{"formula": "H₃O⁺-mediated Si–N bond hydrolysis in Si(NH₂)₃–N(CH₃)SiH₃ (SiCN cluster model) in aqueous solution", "case": "3 further explicit waters, etchant at 1 mol/L, associative path", "xc": "ωB97M-V/C-PCM//B3LYP-D4", "remark": "this method missed its lab check", "Gibbs free energy change for forming the third intermediate (adduct) from the isolated reactants at 25 °C [kJ/mol]": -79.6, "Gibbs energy of the fourth transition state relative to the separated reactants (Si-O forms and 2 H transfers, 25 °C) [kJ/mol]": -10.4, "G_rel of the 4th intermediate (adduct, 25 °C, separated reactants as reference) [kJ/mol]": -91.8, "ΔG of the fifth intermediate (adduct) vs. separated reactants at 25 °C [kJ/mol]": -50.3, "Gibbs energy of the sixth transition state relative to the separated reactants (H transfer, 25 °C) [kJ/mol]": -49.9, "ΔG(INT6) vs. separated reactants (adduct, 25 °C) [kJ/mol]": -63.4}
{"formula": "aqueous cleavage of the Al-O bond of Al(OH)2(H2O)-OSi(OH)3 (a cluster model of a silicate of Al) by HF2⁻ with NH4⁺", "case": "3 further explicit waters, etchant at 1 mol/L, its parts already together, a path on which the metal first binds the new group", "xc": "ωB97M-V/C-PCM//B3LYP-D4", "remark": "this method missed its lab check; includes the metal's uptake of water; the metal may hold too few waters; forms with a further bridge, which can be much lower, were left out", "ΔG(separated reactants → Int3, 25 °C) with the bond unbroken and a new metal-bound group other than H₂O [kJ/mol]": -57.0, "ΔG of the product complex vs. separated reactants (25 °C) [kJ/mol]": -66.8}
{"formula": "the aqueous cleavage of the Si-N bond of Si(NH2)3-N(CH3)SiH3 (a cluster model of SiCN) by H3PO4", "case": "3 further explicit waters, etchant at 1 mol/L, associative path", "xc": "ωB97M-V/C-PCM//B3LYP-D4", "remark": "this method missed its lab check", "Gibbs free energy change for forming the third intermediate (adduct) from the isolated reactants at 25 °C [kJ/mol]": -43.1, "relative Gibbs energy of TS4 (Si-N bond breaking, 25 °C, separated reactants set to zero) [kJ/mol]": -24.6, "ΔG of the product complex vs. separated reactants (25 °C) [kJ/mol]": -48.2}
{"formula": "reaction of the HF₂⁻ anion with Ti(OH)₃–OTi(OH)₃ (model compound for TiO₂) that cleaves the Ti–O linkage in water", "case": "3 further explicit waters, etchant at 1 mol/L, a path on which the metal first binds the new group", "xc": "ωB97M-V/C-PCM//B3LYP-D4", "remark": "this method missed its lab check; includes the metal's uptake of water; the metal may hold too few waters; forms with a further bridge, which can be much lower, were left out", "ΔG(separated reactants → Int3, 25 °C) with the bond unbroken and a new metal-bound group other than H₂O [kJ/mol]": -26.2, "relative Gibbs energy of TS4 (Ti-O bond breaking, 25 °C, separated reactants set to zero) [kJ/mol]": -13.0, "ΔG of the product complex vs. separated reactants (25 °C) [kJ/mol]": -24.8}
{"formula": "H₃PO₄ attack on a Zr(OH)₃-OZr(OH)₃ cluster representing ZrO₂ with Zr–O bond rupture in aqueous medium", "case": "3 further explicit waters, etchant at 1 mol/L, a path on which the metal first binds the new group", "xc": "ωB97M-V/C-PCM//B3LYP-D4", "remark": "this method missed its lab check; includes the metal's uptake of water; the metal may hold too few waters; forms with a further bridge, which can be much lower, were left out", "ΔG(separated reactants → Int3, 25 °C) with the bond unbroken and a new metal-bound group other than H₂O [kJ/mol]": -118.7, "Gibbs energy of the fourth intermediate relative to the separated reactants (with the bond whole and a new group other than water on the metal, 25 °C) [kJ/mol]": -155.7, "free energy of TS5 (Zr-O bond breaking) at 25 °C with respect to the separated reactants [kJ/mol]": -51.4, "ΔG of the product complex vs. separated reactants (25 °C) [kJ/mol]": -106.7}
{"formula": "aqueous cleavage of the Si-N bond of Si(SiH3)(NH2)2-NHSiH3 (a cluster model of silicon-rich nitride) by HF2⁻", "case": "3 further explicit waters, etchant at 1 mol/L, associative path", "xc": "PBE0-D3(BJ)/SMD//B3LYP-D4", "remark": "this method missed its lab check", "Gibbs free energy change for forming the third intermediate (adduct) from the isolated reactants at 25 °C [kJ/mol]": 29.4, "TS4 Gibbs energy ΔG referenced to the separate reactants at 25 °C (transfer of hydrogen) [kJ/mol]": 36.8, "G_rel of the 4th intermediate (adduct, 25 °C, separated reactants as reference) [kJ/mol]": 39.0, "free energy of TS5 (Si-N bond breaking) at 25 °C with respect to the separated reactants [kJ/mol]": 46.8, "ΔG of the product complex vs. separated reactants (25 °C) [kJ/mol]": -36.1}
{"formula": "the aqueous cleavage of the Si-O bond of SiF3-OGe(OH)3 (a cluster model of SiGe's oxide) by OH⁻", "case": "3 further explicit waters, etchant at 1 mol/L, associative path", "xc": "LC-ωPBE-D3(BJ)/SMD//B3LYP-D4", "remark": "this method missed its lab check", "Gibbs free energy change for forming the third intermediate (adduct) from the isolated reactants at 25 °C [kJ/mol]": -40.0, "ΔG of the product complex vs. separated reactants (25 °C) [kJ/mol]": -74.2}
{"formula": "F⁻-assisted hydrolysis of the Si–N bond in the silicon nitride cluster model Si(NH₂)₂F-NHSiH₃ in aqueous solution", "case": "3 further explicit waters, etchant at 1 mol/L, associative path", "xc": "r2SCAN-D4/SMD//B3LYP-D4", "remark": "this method missed its lab check", "Gibbs free energy change for forming the third intermediate (adduct) from the isolated reactants at 25 °C [kJ/mol]": 24.3, "relative Gibbs energy of TS4 (Si-N bond breaking, 25 °C, separated reactants set to zero) [kJ/mol]": 29.4, "ΔG of the product complex vs. separated reactants (25 °C) [kJ/mol]": -45.9}
{"formula": "NH₃ attack on a Si(OH)F₂-OSiH₃ cluster representing SiO₂ with Si–O bond rupture in aqueous medium", "case": "3 further explicit waters, etchant at 1 mol/L, associative path", "xc": "PBE0-D3(BJ)/SMD//B3LYP-D4", "remark": "this method missed its lab check", "Gibbs free energy change for forming the third intermediate (adduct) from the isolated reactants at 25 °C [kJ/mol]": 50.7, "relative Gibbs energy of TS4 (Si-O bond breaking, 25 °C, separated reactants set to zero) [kJ/mol]": 50.8, "ΔG of the product complex vs. separated reactants (25 °C) [kJ/mol]": 17.6}
{"formula": "HF attack on a Si(CH₃)(NH₂)₂-NHSiH₃ cluster representing SiCN with Si–N bond rupture in aqueous medium", "case": "3 further explicit waters, etchant at 1 mol/L, associative path", "xc": "ωB97M-V/SMD//B3LYP-D4", "remark": "this method missed its lab check", "Gibbs free energy change for forming the third intermediate (adduct) from the isolated reactants at 25 °C [kJ/mol]": -47.4, "Gibbs energy of the Si–F bond-forming transition state TS4 referenced to infinitely separated reactants at 25 °C [kJ/mol]": -10.9, "G_rel of the 4th intermediate (adduct, 25 °C, separated reactants as reference) [kJ/mol]": -42.8, "ΔG of the fifth intermediate (adduct) vs. separated reactants at 25 °C [kJ/mol]": 0.2, "Gibbs energy of the sixth transition state relative to the separated reactants (H transfer, 25 °C) [kJ/mol]": 1.9, "ΔG(INT6) vs. separated reactants (adduct, 25 °C) [kJ/mol]": -10.9}
{"formula": "Si–N bond rupture upon HF attack on the silicon nitride model compound Si(NH₂)₃-NHSi(OH)₃ in aqueous media", "case": "3 further explicit waters, etchant at 1 mol/L, associative path", "xc": "PBE0-D3(BJ)/SMD//B3LYP-D4", "remark": "this method missed its lab check", "Gibbs free energy change for forming the third intermediate (adduct) from the isolated reactants at 25 °C [kJ/mol]": -18.5, "relative Gibbs energy of TS4 (Si-N bond breaking, 25 °C, separated reactants set to zero) [kJ/mol]": -12.9, "ΔG of the product complex vs. separated reactants (25 °C) [kJ/mol]": -91.4}
{"formula": "Si–N bond rupture upon H₃PO₄ attack on the silicon nitride model compound SiF₃-NHSiH₃ in aqueous media", "case": "3 further explicit waters, etchant at 1 mol/L, associative path", "xc": "ωB97M-V/C-PCM//B3LYP-D4", "remark": "this method missed its lab check", "Gibbs free energy change for forming the third intermediate (adduct) from the isolated reactants at 25 °C [kJ/mol]": -32.8, "Gibbs energy of the fourth transition state relative to the separated reactants (Si-N breaks and 3 H transfers, 25 °C) [kJ/mol]": 11.2, "ΔG of the product complex vs. separated reactants (25 °C) [kJ/mol]": -47.6}